Computed values

monoclinic MoPtMgO$_6$ (#13)
functional: DFT (r2SCAN)
ρ: 7.00 g/cc
energy above the lowest-energy combination of other phases: 25 meV/atom
energy of cohesion: 5.19 eV atom⁻¹

monoclinic SbSe$_2$ (#12), NSP calculation
functional: r2SCAN+rVV10
ρ: 5.46 g/cc
energy of cohesion: 2.97 eV atom⁻¹